formula, space group, case, functional, remark, bulk modulus B_0 [GPa], experiment
Y4PdAuPb2, Pm, 1:1 superlattice, PET-OMAD-S (machine-learned potential), -, 69, -
LaAuCuGaSn, Pma2, 2:2 superlattice, PET-OMat-S (machine-learned potential), -, 80, -
LaCoIn2Bi, P4/mmm, -, vdW-DF, -, 50, -
YInAl2, P4/mmm, -, PET-OMat-S (machine-learned potential), -, 63, -
ordered Sn0.5Ge0.5S2, I-4, 1:1 superlattice, r2SCAN meta-GGA, -, 19, -
ordered AgAl0.5Ga0.5O2, R-3m, 1:1 superlattice, MACE-MPA-0 (machine-learned potential), -, 147, -
Hf3Zr3Ge2N, P31m, 1:1 superlattice, PET-MAD-S 1.6 (machine-learned potential), -, 106, -
ordered Zr0.5Ti0.5Ni2, Cmmm, -, EAM (force field), doubtful: it relaxed to a cell whose proportions differ from the given one's by over 8%, 138, -
LaYRh2In4, C2/m, 2:2 superlattice, PET-OMat-S (machine-learned potential), -, 81, -
ordered Fe2In0.5Ga0.5, P-3m1, 1:1 superlattice, PET-OMat-S (machine-learned potential), -, 127, -
USi2 (uranium disilicide), I4_1/amd, -, DFT (PBEsol), -, 151, -
ordered CaPbAs0.5P0.5, P4mm, -, DFT-LDA, -, 48, -
MgAsP, C222, 2 + 2 superlattice, SG4, -, 45, -
PdAg2Au2, Pmmn, 2:2 superlattice, PET-OMAD-S (machine-learned potential), -, 147, -
Ga2VPO8, P-4, 1:1 superlattice, DFT (PBEsol), -, 16, -
MgYCuAsP, P3m1, 2 + 2 superlattice, PET-OMAD-S (machine-learned potential), -, 77, -
rock-salt InP, Fm-3m, -, DFT-LDA, -, 84, "bulk modulus = 130 GPa (6-coordinate, high-pressure phase)"
MgZn3Hg2Te2Se4, Cm, -, PET-OMAD-S (machine-learned potential), -, 50, -
ZnSiSbAs, Pc, 2:2 superlattice, PET-OMat-S (machine-learned potential), -, 56, -
ordered AlSb0.5As0.5, Cmmm, 1:1 superlattice, DFT (PBEsol), -, 56, -
OsRuAl4, Pmc2_1, 1:1 superlattice, PET-MAD-S 1.6 (machine-learned potential), -, 167, -
MnRhCoGa, F-43m, -, DFT-LDA, -, 236, -
MnPtNi6, P4/mmm, 1 + 1 superlattice, r2SCAN meta-GGA, doubtful, 203, -
PdTeSe, P3m1, 3:3 superlattice, r2SCAN+D3(BJ), -, 66, -